DFT results

ωB97M-V//r²SCAN+rVV10 run on amorphous SiO2 surface with an OH density of 4.1 nm⁻², reaction O-H* + O-VOCl2* → (O)2VOCl* + HCl (later ligand exchange; following O-H* + VOCl3 → O-VOCl2* + HCl; the grafted V is bonded to one O of the surface), 1.45 nm² simulation cell (remark: not checked against measurements; one patch of a glass that a learned potential made) finished: energy of reaction to the separated products = 0.57 eV, reaction energy to the adsorbed products, before desorption = 0.34 eV, ΔE_des of the gaseous product = 0.23 eV
DD-PBE0 on HSE06 geometries run on monoclinic HfO2 (P21/c), Ti on Hf's site next to interstitial O, charge -1, spin 1/2, about C1 symmetry, nucleus: Hf with 8 O at 2.05 to 2.33 Å, 2.12 Å from the atom with the most spin (remark: this charge is never the stable one; the isotropic part lacks core polarization) finished: ¹⁷⁷Hf isotropic hyperfine parameter a_iso = -25.6 MHz, ¹⁷⁷Hf anisotropic hyperfine parameter b (A∥ = a + 2b) = -0.59 MHz
r2SCAN run on tantalum(III) nitride (TaN) (P-6m2), self-supporting film (orientation (0001), thickness 1.3 nm), thickness 9 atomic layers, two Ta-terminated surfaces, plus an ordered top-side Cl adlayer, areal density 6.7 at./nm² finished: adsorption height of Cl relative to the highest film atom = 1.79 angstrom, minimum distance between adsorbed Cl and its nearest Ta neighbor = 2.50 angstrom
r2SCAN run on amorphous GaZnO_x (Ga/Zn = 1/5), Ga atom (bonded to 4 O; 3.33 Å from the defect) at interstitial H (charge -1; as a hydroxyl; nearest metals Zn at 2.3 Å, Zn at 2.4 Å, Zn at 2.5 Å, Ga at 2.5 Å and Zn at 2.7 Å) (remark: such values missed their lab check; a learned potential made the glass; metals trap two of the electrons, and in HSE06 such forms are almost never as stable as charge +1; includes a lasting rearrangement of the glass) finished: ⁷¹Ga quadrupole coupling constant (C_Q) = -16.4 MHz, EFG tensor asymmetry = 0.39
RPBE run on Ag at the coincidence interface of Cu(111) with Mo(110), one solute atom per 1.11 nm², matched at 10:8 surface cells, rotated by 5.3°, Mo strained by 0.3% and -1.7% (remark: the same calculation in r2SCAN missed its lab check; an idealized interface, with no sites tried inside the Mo; the conductor would break within itself first) finished: solute-induced change in the work of separation per solute atom in the Rice-Wang model, solute on the Cu side after fracture (negative = embrittling) = -0.37 eV
optB88-vdW//rev-vdW-DF2 run on reaction HfHCpCl* → HfCpCl* + H* on Hf/N-terminated HfN(100) (remark: this method puts whole depositions too far uphill) finished: surface reaction energy ΔE, each adsorbate in its own cell = 0.56 eV
PBEsol run on Cu (Fm-3m), randomly placed Mo atoms on Cu sites, 12.0 per 100 lattice sites, begun with parallel moments (remark: relaxed without spin) finished: typical spacing from one molybdenum atom to the closest other molybdenum atom = 2.44 angstrom, typical shortest Mo–Cu distance for each Mo atom = 2.56 angstrom, typical spacing from one copper atom to the closest other copper atom = 2.49 angstrom
HSE06 run on ordered Mg0.5Zn0.5Se (P-4m2), antimony incorporated on the selenium sublattice, ordered alloy (remark: the host's gap may be too narrow; not checked against measurements) finished: (+1/0) thermodynamic transition level above the valence band edge = 0.75 eV, donor ionization energy (+1/0) = 2.20 eV, acceptor ionization energy (0/−1) = 1.58 eV, (0/−1) thermodynamic transition level below the conduction band edge = 1.36 eV
PBE0-D3(BJ)//ωB97X-D3(BJ) run on the gas-phase ion-pair formation e⁻ + MoCl2(NCMe)2 → MoCl(NCMe)2⁺ (rearranged) + Cl⁻ + e⁻, NCMe: acetonitrile (remark: not checked against measurements) finished: thermodynamic threshold (T = 0 K) = 6.08 eV
DD-r²SCAN run on alpha-aluminum(III) oxide (R-3c), oxygen self-interstitial complexed with gallium incorporated on the aluminum sublattice, global-minimum configuration found for each charge state (remark: not checked against measurements) finished: (+1/0) thermodynamic transition level above the valence band edge = 2.27 eV, pressure coefficient of the energy separation from the VBM up to the (+1/0) level = -11 meV/GPa, pressure dependence of the (+1/0) level depth below EC, d(EC − ET)/dP = 62 meV/GPa
PBEsol run on polar orthorhombic (Pca21) HfO2 with Nd on 6.25% of the cation sites and compensating vacancies on 1.56% of the O sites, (001) film at -2% biaxial strain, one quasi-random Hf30Nd2O63 cell, uniform polarization reversal with the polar and spacer layers swapping roles (remark: the same calculation in r2SCAN+rVV10 missed its lab check; real films switch at far lower fields) finished: intrinsic coercive field for forward switching, from the steepest slope of the energy path = 14.2 MV/cm, intrinsic switching field from the maximum slope of the energy path, backward = 6.5 MV/cm
HSE06-D3(BJ) on r²SCAN+rVV10 geometries run on single N atom on free-standing monolayer 1H-MoS2 with O substituting one S in the top layer, at the saddle point for passage through the sheet finished: total magnetization = 1 Bohr magnetons, calculated zone-center energy gap in a periodic sheet of 81 atoms = 1.42 eV
HSE06 run on 4H-carborundum (P6_3mc), nitrogen interstitial complexed with sulfur incorporated on the carbon sublattice, 4H polytype, charge 0, spin 1/2, on the hexagonal site of C, about C1 symmetry, nucleus: C with 4 Si at 1.84 to 1.90 Å, 1.88 Å from the atom with the most spin (remark: this charge is never the stable one) finished: smallest-magnitude principal component of the carbon-13 HFC tensor = 58.8 MHz, intermediate-magnitude principal value of the ¹³C hyperfine tensor = 59.3 MHz, principal ¹³C hyperfine coupling constant of largest magnitude = 67.8 MHz, part of the ¹³C hyperfine constant a_iso due to core-electron spin polarization = -1.33 MHz
LAK on r²SCAN geometries run on amorphous InZnO_x (In/Zn = 1/1), Zn atom (bonded to 4 O; 3.78 Å from the defect) at an O vacancy (charge 0; the missing O was bonded to 1 In and 3 Zn; nearest metals In at 1.9 Å, Zn at 2.0 Å, Zn at 2.3 Å, Zn at 2.4 Å and In at 2.9 Å) (remark: such values missed their lab check; a learned potential made the glass; it may ionize in a larger cell) finished: zinc-67 quadrupolar coupling C_Q = -31.4 MHz
r2SCAN run on zinc telluride (ZnTe), hydrogen interstitial complexed with a zinc vacancy, C3v-symmetric defect, net charge -1 finished: length of the H–Te bond at the defect center in a supercell of 64 lattice sites with single-k-point sampling = 1.670 angstrom, total spin moment m_spin = 0 Bohr magnetons
HSE06 on r²SCAN geometries run on amorphous InGaO_x (In/Ga = 3/1), O atom (bonded to 3 In; 3.42 Å from the defect) at interstitial H (charge -1; as a hydroxyl; nearest metals Ga at 2.7 Å, Ga at 2.7 Å, In at 2.8 Å, In at 2.8 Å and Ga at 3.2 Å) (remark: such values missed their lab check; a learned potential made the glass; metals trap two of the electrons, and in HSE06 such forms are almost never as stable as charge +1; includes a lasting rearrangement of the glass) finished: ¹⁷O quadrupolar coupling constant C_Q = 4.56 MHz
r²SCAN+rVV10 run on WO3 glass, reaction W-O + HBr → W-Br + H-O of one molecule with one W-O bond, at one 1.69 Å bond picked as typical, with the attacked W bonded to 5 O, and the leaving O to 1 W, with the molecule beside it, before it reacts (remark: a learned potential made the glass; its cells are open ones, with large voids) finished: Bader charge on W at the site of attack = 2.99 e, Bader charge q(O) of the leaving atom = -0.83 e, q_Bader(Br of the molecule) = -0.16 e, QTAIM charge of the transferred H atom = 0.20 e
r²SCAN+rVV10 run on V_O–H complex near the a-SiO2/1L-MoS2 interface, d_int = 1.8 Å (in a-SiO2, from interface #1) (remark: one site in one model; includes a wider rearrangement of the stack; the passivant doesn't stay bonded at the defect; not checked against measurements) finished: binding energy of H relative to a free H atom (positive if bound), charge state +2 before and after binding = 0.79 eV
rev-vdW-DF2 run on reaction 5 TiCl4(g) + 3 SiCl4(g) + 16 H2(g) → Ti5Si3(s) + 32 HCl(g) (remark: this method missed its lab check, putting depositions too far uphill) finished: reaction energy (electronic) = 26.65 eV, reaction free energy at 200 °C with each gas at 1 bar = 20.83 eV, reaction free energy at 300 °C with each gas at 1 bar = 19.60 eV, reaction free energy at 400 °C with each gas at 1 bar = 18.38 eV
HSE06 + a hydrogenic model with r²SCAN's band mass run on ordered Mg0.125Zn0.875Se (F-43m), iodine incorporated on the selenium sublattice, site 16e of an ordered alloy, 4 Zn neighbours, ⟨d⟩ = 2.47 Å (remark: the host's gap may be too narrow; this method missed its lab check) finished: (+1/0) thermodynamic transition level above the valence band edge = 2.47 eV, donor ionization energy (+1/0) = 0.02 eV
LAK on r²SCAN geometries run on amorphous In-Ga oxide (In:Ga = 2:1), O atom (bonded to 2 In and 1 Ga; 2.96 Å from the defect) at an O vacancy holding one H (charge -1; as H on metal; the missing O was bonded to 2 In and 1 Ga; nearest metals Ga at 1.6 Å, In at 1.9 Å, In at 2.4 Å, In at 3.1 Å and Ga at 3.1 Å) (remark: such values missed their lab check; a learned potential made the glass; metals trap two of the electrons, and in HSE06 such forms are almost never as stable as charge +1) finished: ¹⁷O quadrupolar coupling constant C_Q = 5.43 MHz
r2SCAN run on amorphous GaZnO_x (Ga/Zn = 1/2), Zn atom (with a share of the trapped electrons; neighbours O at 1.89 and 1.99 Å; nearest metal Zn at 2.41 Å; 4.13 Å from the defect) at interstitial H (charge -1; as a hydroxyl; nearest metals Ga at 2.4 Å, Ga at 2.6 Å, Zn at 2.6 Å, Zn at 2.8 Å and Zn at 3.0 Å) (remark: a learned potential made the glass; metals trap two of the electrons, and in HSE06 such forms are almost never as stable as charge +1) finished: change in atomic-sphere s occupancy Δns (same atom, with the defect minus without) = 0.15
rev-vdW-DF2 run on the reaction MoO2(acac)2* → MoO2(acac)* + acac* on Mo(110) precovered with 1.1 acac per nm², 1.75 nm² cell, acac: acetylacetonate (remark: this method missed its lab check on clean surfaces' barriers; the program warned about an electronic state; the barrier may be far too high, as the path may not begin at the reactant's lowest pose; the search may have missed a lower arrangement of the layer) finished: ETS − EIS, with the adsorbed reactant as initial state = 0.56 eV
HSE06 run on monoclinic gallium sesquioxide, zinc incorporated on the gallium sublattice complexed with zinc incorporated on the gallium sublattice, global-minimum configuration found for each charge state (remark: the pair may not be bound; the supercell may bias an open shell's anisotropy; its two charges lie on unlike sites or axes; not checked against measurements) finished: ε(-1/-2) − E_VBM at ΔV/V = -1.5% (hydrostatic) = 1.704 eV, ε(-1/-2) − E_VBM at ΔV/V = +1.5% (hydrostatic) = 1.718 eV, (-1/-2) charge transition level above the VBM at -2% biaxial strain in the (001) plane = 1.674 eV, (-1/-2) charge transition level above the VBM at +2% biaxial strain in the (001) plane = 1.670 eV, thermodynamic transition level ε(-1/-2) relative to the valence band maximum, uniaxial stress along [100] giving -1% strain = 1.680 eV, thermodynamic transition level ε(-1/-2) relative to the valence band maximum, uniaxial stress along [100] giving +1% strain = 1.741 eV
PBEsol run on Ti replacing Sc at the coincidence interface of Al3Sc(111) with O-terminated α-quartz SiO2(0001), one impurity atom per 0.87 nm², near-coincidence match of 3:4 surface cells, in-plane rotation 30°, misfit accommodated by straining SiO2 1.7% and 1.7% (remark: not checked against measurements; an idealized interface, with no sites tried inside the SiO2; the partner has distorted; a lower structure may exist) finished: solute binding energy at the most stable site relative to a substitutional site in bulk Al3Sc, negative if bound = -0.21 eV
r²SCAN on r²SCAN+rVV10 geometries run on amorphous GeSe2, reaction Ge-Se + NH3 → Ge-NH2 + H-Se of one molecule with one Ge-Se bond, at one 2.4 Å bond picked for a low product, with the attacked Ge bonded to 4 Se, and the leaving Se to 1 Se and 1 Ge at an angle of 108° to the bond (remark: not checked against measurements; a learned potential made the glass) finished: initial-state energy (molecule next to the bond) referenced to the free gas and the bare glass = 0.51 eV
r2SCAN run on IrO2 (P42/mnm), rutile-type structure, in shear on (010) along [001], other stresses relaxed (remark: run without spin, though a magnetic state lies lower at the highest stress; past the peak, where the crystal may have given way) finished: relative volume change at 42.9% shear strain = -4.2 %
rev-vdW-DF2 run on bare Ti(0001) substrate, ordered monolayer of the amine C18H39N (R-NH2 → RNH2*, R = octadecyl), molecular coverage 3.85 nm⁻², 2 per periodic cell (remark: r2SCAN+rVV10's magnetism here may be an artefact; without spin, though the layer may be magnetic) finished: number of gauche defects in the chains = 0 per cell, avg. no. of bonds to substrate = 1 per molecule, average adsorbate–substrate bond length d(N–Ti) = 2.23 angstrom
DD-r²SCAN run on magnesium monoxide (MgO), titanium incorporated on the magnesium sublattice complexed with fluorine incorporated on the oxygen sublattice, global-minimum configuration found for each charge state (remark: a doubtful electronic state; not checked against measurements) finished: relaxation volume in charge state 0 = 7.1 Å3
PBEsol run on HfO2 with the monoclinic P21/c structure and dual cation substitution by La (12.5%) and Mo (6.25%), σ = 0, single SQS configuration, Hf26La4Mo2O64 (remark: the monoclinic phase is strongly distorted) finished: one third of the trace of the static dielectric tensor at fixed strain = 28.1, smallest eigenvalue of the static εr tensor at zero strain change = 19.2, ε2^S (static, ε1^S ≤ ε2^S ≤ ε3^S, principal values) = 31.1, highest principal static k value at fixed strain = 33.9
LAK on r²SCAN geometries run on amorphous In-Ga-Zn oxide (In:Ga:Zn = 1:1:4), Ga atom (bonded to 4 O; 3.69 Å from the defect) at interstitial H (charge +1; as a hydroxyl; nearest metals Zn at 2.4 Å, In at 2.5 Å, Zn at 2.5 Å, In at 2.6 Å and Zn at 2.7 Å) (remark: such values missed their lab check; a learned potential made the glass; includes a lasting rearrangement of the glass) finished: ⁷¹Ga quadrupole coupling constant (C_Q) = -27.3 MHz
DD-r²SCAN run on elemental silicon (Si), carbon interstitial complexed with platinum at a substitutional site, net magnetization 0 μB (q = 0), 1 μB (q = -1), metastable geometry for q = -1 (remark: the same atoms are lower as another defect; the spin is unsure; such values missed their lab check) finished: vertical optical emission energy, conduction band to defect, charge 0 before capture = 0.39 eV, vertical photoionisation energy for electron release from charge state -1 = 0.51 eV, classical (Franck-Condon) emission energy for radiative hole capture at charge -1 = 0.64 eV, vertical optical ionization energy, hole to the valence band, initial charge state 0 = 0.76 eV